Computed values

At the r2SCAN level, ordered KPt2Ga0.5Al0.5 [No. 82] shows a computed energy band gap of 0.00 eV.